We ran r²SCAN on CoLa2MgZn in P4/mmm and found that its real permittivity ε′ at 633 nm is -6.3 and its dielectric loss factor ε″ at 633 nm wavelength is 14. We ran r²SCAN on Cu5InY12 in Immm and found that its R at λ = 450 nm is 50 %, its R at λ = 550 nm is 52 %, its R at λ = 633 nm is 59 % and its R at λ = 650 nm is 60 %. We ran r²SCAN on Au4HfZn2 in R-3m and found that its density of states at the Fermi level with spin-orbit coupling is 0.40 per eV per atom. When BaO9TeW2 in P2_1 is calculated with r²SCAN, the elastic constant C44 is 40.7 GPa, the elastic constant C55 is 30.9 GPa, the elastic constant C66 is 33.0 GPa, the elastic constant C15 is 0.8 GPa, the elastic constant C25 is 0.5 GPa and the elastic constant C35 is -0.6 GPa.